Simulation summary

compound & symmetry & theory & bulk modulus [GPa] \\
\hline
Zr2NiSi2 & #12 & PBEsol & 167 \\